First-principles data

crystal; symmetry; case; functional; remark; result
wurtzite GaSb; P63mc; (11-20) surface, 6.5 Å film; DFT (PBE); doubtful: it includes the strain energy of another functional's geometry; surface energy 0.42 J/m²
orthorhombic ordered Cd0.75Zn0.25Te0.5Se0.5; Cmm2, no. 35; -; SevenNet-0 (machine-learned potential); -; energy of formation -0.55 eV per atom